Simulation summary

Formula, Symmetry, Case, Functional, Remark, Result, experiment
AlGa2N2P, #44, (001) in-plane biaxial strain of +1.6%, HSE06 hybrid DFT, -, calculated electronic band gap 1.2 eV, -
Hf3N4Ta, #187, -, r²SCAN-L, -, electronic DOS in a window of about ±0.2 eV centered on the Fermi energy 0.348 states/eV per atom, -
ordered Sn0.25Ge0.75O2, #71, -, HSE06 hybrid DFT, -, calculated electronic band gap 3.4 eV, -
CaCu4In, #216, -, PET-OMAD-S (machine-learned potential), without LO-TO splitting, ω_max(Γ) 251 cm-1, -
Ga2O5Si, #58, -, r2SCAN meta-GGA, -, mean atomic volume 12 Å3/atom, -
chromium disilicide (CrSi2), #70, (001) in-plane biaxial strain of +3%, revM06, -, calculated electronic band gap 2.2 eV, unstrained CrSi2 (P6222): band gap = 0.3 eV (300 K)
Mg4MoO10Te, #38, -, HSE06 hybrid DFT, -, calculated electronic band gap 3.6 eV, -
HgO4WZn, #9, -, DFT-LDA, -, mean atomic volume 14 Å3/atom, -
Ag2CuLu3O6, #12, -, DFT (PBEsol), doubtful, harmonic average of the effective mass of holes over crystal directions 2.518 mₑ, -
GaGeMg2, #5, -, PET-OMat-S (machine-learned potential), -, mean atomic volume 20 Å3/atom, -
TlRhF6, R-3, -, HSE06 hybrid DFT, without LO-TO splitting, ω_max(Γ) 587 cm-1, -
KNaZn2As2, P-3m1, -, WC, -, harmonic average of the effective mass of holes over crystal directions 0.080 mₑ, -
EuGe2-type barium disilicide, -, (0001) in-plane biaxial strain of -1.5%, rMS-RPBEl, -, electronic DOS in a window of about ±0.2 eV centered on the Fermi energy 0.266 states/eV per atom; mean Fermi velocity ⟨vF⟩ 5.639 10⁵ m/s; total energy per atom referenced to zero strain 5.336 meV atom⁻¹; mean biaxial stress (tension positive) -2.228 GPa, -
Pt2S2Se4Ti, #156, at a pressure of 1 GPa, HSE06+D3(BJ), -, electronic DOS in a window of about ±0.2 eV centered on the Fermi energy 0.130 states/eV per atom, -
Br4Cu2Zn, #111, -, DFT (PBEsol), without LO-TO splitting, ω_max(Γ) 207 cm-1, -
B2C2Mg, #58, applied [010]–[001] shear of +1.8%, r²SCAN+D3(BJ)-ATM, without LO-TO splitting, ω_max(Γ) 1171 cm-1, -
ordered Ta0.5Nb0.5W5, #2, -, DFT-LDA, -, electronic DOS in a window of about ±0.4 eV centered on the Fermi energy 0.414 states/eV per atom, -
AgCu2Ru3, #156, -, MGGAC, -, electronic DOS in a window of about ±0.2 eV centered on the Fermi energy 0.741 states/eV per atom; degree of spin polarisation around EF -12.45 %; maximum spin magnetic moment on a single atom 1.149 Bohr magnetons, -
CdGaZr4, #97, -, r²SCAN+SOC, -, mean atomic volume 21 Å3/atom, -
ordered Ge0.5Si0.5O2, #82, fixed SnSiO4 cell, HSE06 hybrid DFT, -, "⟨dNN⟩ 1.640 angstrom; ⟨dNN⟩ (Ge site, 4-fold coordination) 1.732 angstrom", -
MoNiSi, #74, -, DFT (PBEsol), -, calculated electronic band gap 0.0 eV, -
BrCdSb, #11, -, rVV10, -, electron effective mass 0.15 mₑ, -
FeGa2Si, P63/mmc, on the lattice of FeAl2Si, PET-OMat-S (machine-learned potential), without LO-TO splitting, ω_max(Γ) 371 cm-1, -
F6SnSr, #148, -, HSE06 hybrid DFT, -, mean atomic volume 21 Å3/atom, -
Al2BGaN4, #82, at a pressure of 8 GPa, HSE06 hybrid DFT, -, calculated lowest direct bandgap 4.385 eV, -
AgC2F6O6Se2, #2, -, r²SCAN+D3(BJ), -, volumetric mass density 3.272 g cm⁻³; ⟨dNN⟩ 1.517 angstrom; lattice constant a 5.063 angstrom; b-axis length 5.177 angstrom; lattice constant c 11.21 angstrom; mean separation ⟨d⟩ between selenium and its 3 closest neighbors 1.636 angstrom, -
BiIr2SbZr2, #115, -, DFT-LDA, -, ΔEf -0.8 eV/atom, -
Al2Cu, #141, -, DFT (PBEsol), -, ΔEf -0.1 eV/atom, Al2Cu (I4/mcm): formation enthalpy = -9.75 kcal/mol (298 K)
Hf3O8V, #71, -, HSE06 hybrid DFT, doubtful: the cell and its end members may not have kept one structure, excess enthalpy over a mechanical mixture of P42/mnm VO2 and P42/mnm HfO2 35.21 meV atom⁻¹, -
MgPb3SeTe3, #38, -, DFT (PBEsol), -, electron effective mass 0.13 mₑ, -
In2Al3As3P2, Imm2, -, PET-OMat-S (machine-learned potential), -, "VRH shear modulus G 35.23 GPa; Young's modulus (Voigt–Reuss–Hill average) 89.15 GPa; Voigt-Reuss-Hill Poisson ratio ν_VRH 0.265; calculated Vickers hardness (empirical relation) 5.319 GPa; speed of sound (longitudinal, polycrystalline) 5.231 km s⁻¹; vt (polycrystal) 2.956 km s⁻¹", -
W2Cr3Si, Amm2, -, DFT (PBEsol), -, elastic Debye temperature θD 428.5 K, -